{"formula": "low-density amorphous InGaZnO4 (4.75 g/cm³)", "case": "hydroxyl's O at interstitial H (charge +1)", "xc": "r²SCAN ΔSCF", "remark": "a learned potential made the glass; without the cell's charged background, about 0.2 eV higher per unit of positive charge; some sites aren't minima in HSE06; some sites include a lasting rearrangement of the glass", "core-level O 1s binding-energy shift (relative to its element's mean in the defect-free film, mean over 32 sites) [eV]": 1.71, "core-level O 1s binding-energy shift (relative to its element's mean in the defect-free film, lowest of 32 sites) [eV]": 0.92, "core-level O 1s binding-energy shift (relative to its element's mean in the defect-free film, highest of 32 sites) [eV]": 2.30, "core-level O 1s binding-energy shift (relative to its element's mean in the defect-free film, mean over the 4 sites where it's bonded to 1 Ga and 1 Zn) [eV]": 1.73, "core-level O 1s binding-energy shift (relative to its element's mean in the defect-free film, mean over the 4 sites where it's bonded to 2 In) [eV]": 1.58, "core-level O 1s binding-energy shift (relative to its element's mean in the defect-free film, mean over the 3 sites where it's bonded to 2 In and 1 Ga) [eV]": 1.59}
{"formula": "clean m-HfO2(-111)", "case": "O atom (in C5H7O2; bonded to C, and to Hf of the surface; one of 2 alike) of reacted acetylacetone (enol) (split into C5H7O2 (on Hf) and H (on O)), coverage 0.76 × 10¹⁴ cm⁻²", "xc": "HSE06 ΔSCF on r²SCAN+rVV10 geometries", "remark": "not checked against measurements; other products may be lower", "core-level O 1s binding-energy shift (relative to O bonded to C in gaseous Hacac) [eV]": -0.44}
{"formula": "α-cristobalite SiO2 (101) with a trimethylsiloxy grafting density of 2.4 nm⁻² and a surface OH density of 2.4 nm⁻²", "case": "O atom (in C7H6O; bonded to C, and to Si of the surface) of reacted benzaldehyde (turned into C8H9O (with CH3 from the slab, on Si)), coverage 0.61 × 10¹⁴ cm⁻²", "xc": "r²SCAN ΔSCF on r²SCAN+rVV10 geometries", "remark": "not checked against measurements; one of several forms of this termination; other products may be lower", "core-level O 1s binding-energy shift (relative to O bonded to C in gaseous benzaldehyde) [eV]": -0.85, "initial-state part of the O 1s shift (relative to O bonded to C in gaseous benzaldehyde) [eV]": -0.35, "final-state (screening) part of the O 1s shift (relative to O bonded to C in gaseous benzaldehyde) [eV]": -0.50}